Calculated properties

- homogeneous gas reaction in which PtCl2(CO)2 oxidatively adds HBr to afford PtHBrCl2(CO)2: transition-state theory with Eckart tunneling on PBE0-D3(BJ)//ωB97X-D3(BJ) (remark: the same calculation in ωB97M-V missed its lab check on rates; may be far slower at low pressure) log10(k_∞/cm³ molecule⁻¹ s⁻¹) at 100 °C -35.8, log10(k_∞/cm³ molecule⁻¹ s⁻¹) at 200 °C -31.0, log10(k_∞/cm³ molecule⁻¹ s⁻¹) at 300 °C -27.9, log10(k_∞/cm³ molecule⁻¹ s⁻¹) at 400 °C -25.7